Computed values

According to r²SCAN, MgNiRuP2 (space group I-4m2, #119) has an optical dielectric constant (real part, 633 nm) of -2.9 and an imaginary part of the dielectric constant at a wavelength of 633 nm of 16.
At the r²SCAN+rVV10 level, LaPdBi (space group P6<sub>3</sub>mc) shows an optical dielectric constant (real part, 633 nm) of 16 and an imaginary part of the dielectric constant at a wavelength of 633 nm of 29.
At the r²SCAN level, Zr3NiP2 (space group Pnma) shows an optical dielectric constant (real part, 633 nm) of 4.1 and an imaginary part of the dielectric constant at a wavelength of 633 nm of 19.
At the r²SCAN level, MgAg4 (space group I4/m) shows an optical dielectric constant (real part, 633 nm) of -18 and an imaginary part of the dielectric constant at a wavelength of 633 nm of 2.1.
According to r²SCAN, Cu6TiTaS8 (space group P-4m2) has an optical dielectric constant (real part, 633 nm) of 7.0 and an imaginary part of the dielectric constant at a wavelength of 633 nm of 0.90.
At the r²SCAN level, SrCaCu4Al2 (space group P-6m2) shows an optical dielectric constant (real part, 633 nm) of -8.5 and an imaginary part of the dielectric constant at a wavelength of 633 nm of 8.7.
At the r²SCAN+rVV10 level, Ba<sub>4</sub>AgTe<sub>3</sub> (space group Pmmm) shows an optical dielectric constant (real part, 633 nm) of 6.3 and an imaginary part of the dielectric constant at a wavelength of 633 nm of 0.62.
At the r²SCAN level, La2NiB10 (space group Pbam) shows an optical dielectric constant (real part, 633 nm) of 2.4 and an imaginary part of the dielectric constant at a wavelength of 633 nm of 13.